DFT results

r²SCAN predicts that a neutral vacancy on the Lu sublattice in Lu₃ScO₆ (lutetium scandium oxide) in No. 148 (Lu-rich) has a formation enthalpy of 14.05 eV.
r²SCAN+rVV10 with HSE06 band edges predicts that F on the Se site in GeIn₂Se in No. 122 (in the growth that favours it most) (remark: further charges may be stable) has a formation energy (charge +1, Fermi level at VBM) of 0.81 eV and a formation energy (charge -1, Fermi level at VBM) of 1.80 eV.
HSE06 predicts that the S–Ga complex (S(As)–Ga(As)) in zinc-blende AsGa in No. 216 has a (+1/0) thermodynamic transition level above the valence band edge of 0.22 eV, a (+1/0) thermodynamic transition level below the conduction band edge of 1.13 eV, a (0/-1) thermodynamic transition level above the valence band edge of 0.49 eV and a (0/-1) thermodynamic transition level below the conduction band edge of 0.86 eV.
r²SCAN with HSE06 band edges predicts that C on O's site in YOF in P21/c (remark: further charges may be stable) has a (-1/-2) thermodynamic transition level above the valence band edge of 4.52 eV and a (-1/-2) thermodynamic transition level below the conduction band edge of 2.14 eV.